As measured, SiO2 (amorphous) has an ionisation energy of 9.4 eV. PW91 gives the (001) surface of α-cristobalite SiO2 [P41212] (5.3 Å film) an ionization energy of 8.11 eV.
When PbTe (Fm-3m) is measured, the ionisation energy is 5 eV (photoemission threshold). RPBE predicts that the PbTe(110) surface [Fm-3m, cubic] (film thickness 9.0 Å) has an ionization energy of 4.36 eV.
DFT-PBEsol predicts that the (10-11) surface of hexagonal La2O2S [P-3m1] (6.2 Å film) has an ionization energy of 4.86 eV.
vdW-DF-cx gives the (11-20) surface of InGaN2 [R3m] (5.1 Å film) an ionization energy of 5.06 eV.